Calculated properties

Q: What does r2SCAN give for TlAs3O8 [#147]?
A: The nearest-neighbour As–O distance is 1.63 Å and the nearest-neighbour Tl–O distance is 2.98 Å.